r²SCAN gives PuZnPO (R-3m) an abs(m_spin) on Pu (SOC) of 4.15 Bohr magnetons.
r²SCAN predicts that PtRuMn6 (P4/mmm) has an abs(m_spin) on Ru (SOC) of 0.21 Bohr magnetons and a spin contribution to the total magnetic moment with SOC of 7.60 μB per formula unit.
r²SCAN predicts that Cu3Pt12Ni (P4/mmm) has an abs(m_spin) on Ni (SOC) of 1.02 Bohr magnetons.
r²SCAN predicts that Pt5Pd4Mn4 (I4/m) has an abs(m_spin) on Mn (SOC) of 4.07 Bohr magnetons.
r²SCAN+U gives Mg2TaMoO6 (P21/m) an abs(m_spin) on Mo (SOC) of 1.70 Bohr magnetons.
r²SCAN gives Sn6FeY2 (Cmmm) an abs(m_spin) on Fe (SOC) of 2.49 Bohr magnetons.
r²SCAN gives LiBa4Tl3 (R-3m) an abs(m_spin) on Tl (SOC) of 0.28 Bohr magnetons.
r²SCAN gives Re2PbO6 (R-3m) an abs(m_spin) on Re (SOC) of 0.34 Bohr magnetons.
r²SCAN+rVV10 gives TiSc2Na3Te6 (C2/m) an abs(m_spin) on Ti (SOC) of 0.91 Bohr magnetons.
r²SCAN gives Pd2FeTe2 (Ibam) an abs(m_spin) on Fe (SOC) of 2.95 Bohr magnetons and a spin contribution to the total magnetic moment with SOC of 2.89 μB per formula unit.
r²SCAN predicts that NpNaK2F6 (P2_1/c) has an abs(m_spin) on Np (SOC) of 3.30 Bohr magnetons and a spin contribution to the total magnetic moment with SOC of 3.88 μB per formula unit.
r²SCAN+U predicts that PuNa3K3I8 (R-3m) has an abs(m_spin) on Pu (SOC) of 5.54 Bohr magnetons and a spin contribution to the total magnetic moment with SOC of 5.87 μB per formula unit.
r²SCAN+U predicts that Sn2NiF6 (C2/c) has an abs(m_spin) on Ni (SOC) of 1.75 Bohr magnetons.
r²SCAN gives PtPdF6 (P2_1/c) an abs(m_spin) on Pd (SOC) of 1.38 Bohr magnetons and a spin contribution to the total magnetic moment with SOC of 1.98 μB per formula unit.
r²SCAN predicts that Ti2MnPt2CuAl2 (P-4m2) has an abs(m_spin) on Mn (SOC) of 3.41 Bohr magnetons.
r²SCAN gives Ba3IrO6 (P4/mnc) an abs(m_spin) on Ir (SOC) of 1.12 Bohr magnetons and an abs(m_spin) on O (SOC) of 0.15 Bohr magnetons.
r²SCAN predicts that ThCr2Si2-type TlCo2Se2 (I4/mmm) has an abs(m_spin) on Co (SOC) of 2.01 Bohr magnetons.
r²SCAN predicts that Au5Mn3 (P4/mmm) has an abs(m_spin) on Mn (SOC) of 4.17 Bohr magnetons.
r²SCAN+rVV10 gives Sn2NpTl3Te6 (C2/m) an abs(m_spin) on Np (SOC) of 3.16 Bohr magnetons.
r²SCAN predicts that Pu2KF6 (I4/mmm) has an abs(m_spin) on Pu (SOC) of 4.65 Bohr magnetons.
r²SCAN gives CrNi15Sn4 (P4/mmm) an abs(m_spin) on Cr (SOC) of 2.33 Bohr magnetons and a spin contribution to the total magnetic moment with SOC of 1.54 μB per formula unit.
r²SCAN+U+rVV10 gives TiPbRbCl6 (P1) an abs(m_spin) on Ti (SOC) of 0.81 Bohr magnetons and a spin contribution to the total magnetic moment with SOC of 1.00 μB per formula unit.
r²SCAN+rVV10 predicts that OsKOCl4 (C2/m) has an abs(m_spin) on Os (SOC) of 0.85 Bohr magnetons.
r²SCAN+U predicts that NpCuAg2O6 (C2/m) has an abs(m_spin) on Cu (SOC) of 0.26 Bohr magnetons.
r²SCAN+rVV10 gives CuTl2I2Cl2 (I4/mmm) an abs(m_spin) on Cu (SOC) of 0.46 Bohr magnetons and a spin contribution to the total magnetic moment with SOC of 0.94 μB per formula unit.
r²SCAN predicts that Ir4NiCo (Cmc2_1) has an abs(m_spin) on Co (SOC) of 1.88 Bohr magnetons and an abs(m_spin) on Ni (SOC) of 0.37 Bohr magnetons.
r²SCAN+rVV10 predicts that NaLiPuCl5 (C2/c) has an abs(m_spin) on Pu (SOC) of 4.54 Bohr magnetons and a spin contribution to the total magnetic moment with SOC of 4.86 μB per formula unit.
r²SCAN+U gives CoCs2TeO6 (C2/m) an abs(m_spin) on Co (SOC) of 1.08 Bohr magnetons and a spin contribution to the total magnetic moment with SOC of 1.00 μB per formula unit.
r²SCAN gives OsCeSi3 (I4mm) an abs(m_spin) on Ce (SOC) of 0.62 Bohr magnetons.
r²SCAN+U+rVV10 predicts that VPaCl6 (C2/m) has an abs(m_spin) on Pa (SOC) of 0.89 Bohr magnetons, an abs(m_spin) on V (SOC) of 2.45 Bohr magnetons and a spin contribution to the total magnetic moment with SOC of 3.93 μB per formula unit.
r²SCAN gives BaNi4Au8 (I4/mmm) an abs(m_spin) on Ni (SOC) of 0.70 Bohr magnetons.
r²SCAN+rVV10 gives Cs2ReO2S2 (C2/c) an abs(m_spin) on Re (SOC) of 0.25 Bohr magnetons.